r2SCAN predicts that the 12 non-hydroxyl O atoms (those within 4 Å of the defect) at interstitial H (charge -1; as a hydroxyl; nearest metals Ga at 2.3 Å, In at 2.6 Å, Zn at 3.0 Å, Ga at 3.1 Å and In at 3.1 Å) in low-density amorphous InGaZnO4 (4.75 g/cm³) (remark: not checked against measurements; a learned potential made the glass; metals trap two of the electrons, and in HSE06 such forms are almost never as stable as charge +1; without the cell's charged background, about 0.2 eV higher per unit of positive charge) has a mean initial-state O 1s binding-energy shift (relative to the same atoms without the defect) of -0.26 eV.